DFT results

compound	case	functional	remark	vertical absorption energy for exciting an electron from the defect at charge -4 to the conduction band [eV]
monoclinic hafnium(IV) oxide	ruthenium substitutional on hafnium, spin-polarized, total moment 1 μB at charge state -3 and 0 μB at charge state -4, not the lowest-energy structure but a metastable one at charge state -3	HSE06	one charge is never the lowest (negative U); a lower electronic state was found; such energies were too low in their lab check	2.63